HSE06 predicts that xenotime yttrium phosphate has a calculated bandgap of 7.84 eV. As measured, it has a band gap of 8.1 eV.
DD-r2SCANH predicts that B1 lithium hydride (at the r2SCAN geometry) has a calculated bandgap of 5.13 eV.
revPBE gives rutile-type chromium dioxide a calculated bandgap of 0.00 eV.
HSE06+D3 predicts that wurtzite cadmium sulphide has a calculated bandgap of 2.28 eV. When CdS (P63mc) is measured, the band gap is 2.42 eV (bulk).